Within r2SCAN+rVV10, CoCp2 adsorbed on hydroxylated hexagonal La2O3(0001), with 10.0 OH per nm² (coverage 0.83 per nm², intact) (remark: one of several forms of this termination; the surface is metastable, as it has a lower form) is found to have a shortest bond from adsorbate C to surface La of 3.49 Å, a largest Δd(Co-C) on adsorption of -0.069 Å, a largest C-C bond length change upon adsorption of 0.037 Å and a largest Δd(C-H) on adsorption of 0.010 Å.